DFT results

UCo2Ni2In (space group No. 6) was studied in HSE06 (remark: doubtful: it includes the strain energy of another functional's geometry), where its ΔE relative to the Imm2 configuration equals -7.711 meV/atom.
Cu2GeTe3 (space group No. 9) was studied in HSE06 (remark: doubtful: it includes the strain energy of another functional's geometry), where its ΔE relative to the Imm2 configuration equals -0.746 meV/atom.
Within r2SCAN, SnPb2STe2 (space group No. 12) (ordered Immm structure) is found to have a ΔE relative to the Imm2 configuration of 9.851 meV/atom.
SnSc2Se2Te2 (space group No. 1) was studied in LC-ωPBE (remark: doubtful: it includes the strain energy of another functional's geometry), where its ΔE relative to the Imm2 configuration equals -5.116 meV/atom.
Sr4MgZn3Ge4 (space group No. 25) was studied in HSE06 (remark: doubtful: it includes the strain energy of another functional's geometry), where its ΔE relative to the Imm2 configuration equals 0.640 meV/atom.
Cu2SnTe3 (space group No. 9) (ordered Cc structure) was studied in WC (remark: doubtful: it includes the strain energy of another functional's geometry), where its ΔE relative to the Imm2 configuration equals 1.296 meV/atom.
Within RPA@r2SCAN, SbAs (space group No. 51) (Pmma site ordering, fraction of unlike pairs = 33%) is found to have a ΔE relative to the Imm2 configuration of 66.70 meV/atom.
SrPbHf2O6 (space group No. 51) (Pmma site ordering, fraction of unlike pairs = 33%) was studied in LDA (remark: doubtful: it includes the strain energy of another functional's geometry), where its ΔE relative to the Imm2 configuration equals -0.550 meV/atom.